Computed values

1. MeOH adsorbed on Si0.5Ge0.5(100)-(2×1), with one Cl on each dimer atom, not dissociated, surface concentration 0.82E14 cm-2: ωB97M-V//r2SCAN+rVV10 (remark: not checked against measurements; one random arrangement of the alloy) adsorption energy (negative if bound) -0.39 eV
2. the reaction CH3CH2O* → CH3CHO* + H* on Ru(0001): RPBE//rev-vdW-DF2 (remark: not checked against measurements) reaction energy (each species adsorbed separately) 0.20 eV
3. β-Si3N4(0001) with 6.0 NH2 and 6.0 NH per nm², band of the antisymmetric C-H stretch of CH3 bonded to N (the higher in wavenumber of 2 such; 3 modes per cell) at the reacting site after the step N-H* + SiMe2(NMe2)2 → N-SiMe(NMe2)2* + CH4, 1.5 nm² cell: GGA-PBEsol (remark: not checked against measurements; the product may have lower forms; rough, from few k-points) infrared intensity (per cell, summed over both in-plane directions) 42 km/mol
4. amorphous SiO$_2$ slab carrying 4.1 F atoms per nm² of surface, etch step (*O)2SiF2 + HF(g) + HF(g) → (*O)SiF3 + *OH + HF(g) (HF breaking the Si-O back bond, with a second HF as the proton's relay), fourfold-coordinated Si, initially 1.56/1.58 Å from its F neighbors and 1.60/1.61 Å from its O neighbors, 1.61 Å bond dissociates, 1.45 nm² simulation cell: HSE06-D3(BJ)//r2SCAN+rVV10 (remark: not checked against measurements; a lower adsorbed state, with the proton already passed, may exist; one patch of a glass that a learned potential made; one site of one small amorphous model; the surface is metastable, as it has a lower form) co-adsorption energy of both molecules before reaction (negative if bound) -0.65 eV
5. Ag in place of one Co atom in the top plane of the ferromagnetic Co(0001) surface: rev-vdW-DF2 height of Ag above the clean surface's top atoms 0.58 Å, displacement of Ag from the lattice site 0.58 Å, distance from Ag to the nearest Co 2.59 Å, Bader charge of Ag -0.23 e, change in the slab's magnetic moment -1.9 μB, largest displacement of a host atom 0.05 Å
6. 5-layer stack of WS2 in AbA BcB CbC BcB CbC stacking, stacking notation starts at the bottom, capitals mark anions: HSE06 on r2SCAN+rVV10 geometries (remark: not checked against measurements) computed band gap 1.69 eV
7. single Cu atom on freestanding pristine monolayer InSe: rev-vdW-DF2 on r2SCAN+rVV10 geometries (remark: not checked against measurements; may not be converged; a trap on the path costs more to leave) barrier to pass through the sheet from where it lands 0.29 eV
8. amorphous InGaZnO4 of low density (4.75 g/cm³), O atom (bonded to 2 Ga and 1 Zn; 3.89 Å from the defect) at an O vacancy (charge +2; the missing O was bonded to 1 In, 1 Ga and 1 Zn; nearest metals In at 2.3 Å, Zn at 2.4 Å, Ga at 2.7 Å, Zn at 2.9 Å and Zn at 3.5 Å): LAK on r2SCAN geometries (remark: such values missed their lab check; a learned potential made the glass; includes a lasting rearrangement of the glass; the sign means little, as η is near 1) quadrupole coupling C_Q of ¹⁷O 4.05 MHz
9. 4H-SiC, carbon vacancy complexed with a nitrogen atom occupying a carbon lattice site (VC–NC), ground-state configuration in each charge state: HSE (remark: not checked against measurements) relaxation volume (charge -1, Fermi level at the valence band top) -1.8 Å³, relaxation volume (charge -1, Fermi level at the conduction band bottom) -2.2 Å³, slope of the formation energy with tensile biaxial strain in the (001) plane (charge -1, Fermi level at the valence band top) 271 meV/%, slope of the formation energy with tensile strain under uniaxial stress along [100] (charge -1, Fermi level at the valence band top, minimum over orientations) -59 meV/%, slope of the formation energy with tensile strain under uniaxial stress along [100] (charge -1, Fermi level at the valence band top, maximum over orientations) 190 meV/%
10. homogeneous gas reaction in which NbF$_5$ and SiCl$_4$ swap ligands to yield NbClF$_4$ and SiCl$_3$F: transition-state theory with Eckart tunneling on ωB97M-V//ωB97X-D3(BJ) (remark: not checked against measurements) log10 of the reaction probability per collision (100 °C, high-pressure limit) -13.3, log10 of the reaction probability per collision (200 °C, high-pressure limit) -11.6, log10 of the reaction probability per collision (300 °C, high-pressure limit) -10.4, log10 of the reaction probability per collision (400 °C, high-pressure limit) -9.6
11. Rh(111) with 1.0×10¹⁴ Cl/cm² on its terrace, etch step *RhCl2 + *Cl → RhCl3(g) (the Rh is an adatom, and takes Cl from the terrace), cell area 0.99 nm²: r2SCAN+rVV10 (remark: r2SCAN+rVV10's magnetism here may be an artefact) Rh-Cl distance at the transition state (a bond that the reaction forms) 2.88 Å, Rh-Cl distance at the transition state (a bond that the reaction breaks, shortest of 3) 2.34 Å, Rh-Cl distance at the transition state (a bond that the reaction breaks, longest of 3) 3.63 Å, lower bound on the transition state's imaginary frequency 70 cm-1
12. the reaction BH2Cl* → BHCl* + H* on Mo(111): rev-vdW-DF2 (remark: this method missed its lab check; the barrier may be far too high, as the path may not begin at the reactant's lowest pose; a reactant or product has no intact minimum; further bonds break past the saddle) activation barrier from the adsorbed reactant 0.41 eV, energy of the transition state relative to the gas-phase reactant -2.15 eV
13. m-Hf$_{0.5}$Zr$_{0.5}$O$_2$ (100) slab in vacuum (P21/c, 6 cation layers), alternating Hf/Zr layers, coverage of 4 H$_2$O per 27 Å² surface cell on each side: LDA on r2SCAN+rVV10 geometries (remark: not checked against measurements; some molecules are loosely bound and turn easily; sensitive to the arrangement of H) magnitude of the difference between its faces' vacuum levels 0.09 eV
14. H/Ge(110) (H-capped everywhere but the reacting site), band of the bend of GeH bonded to three Ge (4 modes per cell) at the reacting site after the step SiH4(g) → SiH3* + H* (at two bonded surface atoms (bare Ge and bare Ge)), simulation cell of 1.4 nm²: r2SCAN+rVV10 (remark: not checked against measurements; this method's intensities are noisy on Si and Ge, and weak ones by twofold or more; the product may have lower forms) infrared intensity (per cell, field normal to the surface) 2.8 km/mol
15. the aqueous cleavage of the Si-H bond of Si(OSiH3)3-H (a cluster model of silicon's native oxide) by OH⁻, 3 further explicit waters, etchant at 1 mol/L, associative path: DLPNO-CCSD(T)/CBS//B3LYP-D4 plus ωB97M-V/SMD solvation (remark: this method missed its lab check) Gibbs energy of the product complex relative to the separated reactants (25 °C) -108.1 kJ/mol
16. 6-atom W cluster on clean Si(100), p(2×2) asymmetric-dimer reconstruction, most stable structure located, not reacted with the substrate: r2SCAN+rVV10 (remark: this method missed its lab check; may include a change of the surface itself; an atom lies within the surface; rests on an intact structure that is metastable against reacting with the surface) binding energy per atom against isolated adatoms (positive if bound) 0.90 eV
17. substitutional Cu on the Mo site at the (112)[1$\bar{1}$0] symmetric tilt grain boundary of C11b MoSi$_2$, 1.22 solute atoms/nm²: PBEsol + Landauer transport (remark: the same calculation in r2SCAN missed its lab check on pure metals' clean boundaries; the functionals differ widely on the added resistance; may not be converged; sensitive to the cell, as the crystal has few channels) specific resistance added to the clean boundary's -2.8 fΩ m², specific resistance 10.9 fΩ m², mean electron reflection probability 61.2 %, Landauer conductance per area 0.05606 ×10¹⁵ S/m²
18. acetylacetone (enol) adsorbed on a free monolayer of MoS2, not dissociated, surface concentration 0.72E14 cm-2: RPA+rSE@PBEsol//r2SCAN+rVV10 (remark: not checked against measurements) adsorption energy (negative if bound) -0.52 eV
19. bixbyite Y$_2$O$_3$, boron atom occupying an oxygen lattice site (BO): G0W0@r2SCAN + r2SCAN relaxation energies (remark: the host's gap may be too narrow; the carriers probably lie mostly on the host's atoms; not converged with the cell's size; not checked against measurements) transition level above valence band (+3/+2) 3.84 eV
20. pair of neutral V and Hf atoms in vacuum, lowest electronic state found, relative to the separated-atom limit: scalar-relativistic ωB97M-V (remark: not checked against measurements) interaction energy (0.7 Å apart) 630.1 eV, interaction energy (0.8 Å apart) 359.9 eV, interaction energy (0.9 Å apart) 209.0 eV
21. a-HfO$_2$ with a surface OH coverage of 6.7 per nm², bis(ethylcyclopentadienyl)ruthenium adsorbed on a full inhibitor layer of butylphosphonic acid (bound by BuPO3H2 + OH* → PC4H10O3* + H2O; 3.3 per nm²), 1.19 nm² periodic slab, gas held at 10 Pa: transition-state theory on optB88-vdW//r2SCAN+rVV10 (remark: not checked against measurements; one patch of a glass that a learned potential made; with estimated vibrations) log10 of the equilibrium fractional coverage by the intact molecule, ignoring reactions (250 °C) -5.0
22. TiN(001)–amorphous Al$_2$O$_3$–TiN(001) junction with O added at an areal density of 5.2 nm⁻², N atom (bonded to 5 Ti at 2.09 to 2.26 Å and 1 Al at 2.11 Å; in the electrode's outer plane) in a stack: PBEsol ΔSCF on r2SCAN geometries (remark: atoms' shifts narrowly missed their lab check; one small model of the interface; the stack has a lower, rebuilt form) core-level N 1s binding energy (from the Fermi level, calibrated to one measured line) 396.83 eV, core-level N 1s binding-energy shift (relative to the mean line inside the electrode) -0.67 eV, initial-state part of the N 1s shift (relative to the mean line inside the electrode) -0.64 eV, final-state (screening) part of the N 1s shift (relative to the mean line inside the electrode) -0.03 eV
23. wurtzite AlN [P63mc], Y on Al's site next to a vacancy of Al, net spin 2 μB at charge +1 and 3 μB at charge 0, in a metastable form at charge 0: DD-r2SCAN (remark: the same atoms are lower as another defect; a lower electronic state was found; such values missed their lab check) relaxation energy (charge +1, from the geometry of charge 0) 1.28 eV, Huang Rhys factor (charge +1, from the geometry of charge 0) 27, effective phonon energy (charge +1, along the +1/0 configuration coordinate) 44 meV, relaxation energy (charge 0, from the geometry of charge +1) 1.25 eV, Huang Rhys factor (charge 0, from the geometry of charge +1) 25, effective phonon energy (charge 0, along the +1/0 configuration coordinate) 45 meV
24. (10$\bar{1}$0)-oriented 180° domain wall in MgS with the wurtzite structure, zigzag IDB*: r2SCAN+rVV10 (remark: not checked against measurements; small changes of the gap are unreliable) computed band gap (of a single domain, on the supercell's k-mesh) 4.12 eV, computed band gap (with the walls, on the supercell's k-mesh) 4.07 eV, valence band edge relative to a single domain's 0.06 eV, conduction band edge relative to a single domain's 0.01 eV